First-principles data

Calculations on CdSiN₂ in I4̄2d (biaxial ε_∥ = +1.2%, (001) plane) with DFT-r2SCAN yield a mean atomic volume of 11.9 Å³ per atom.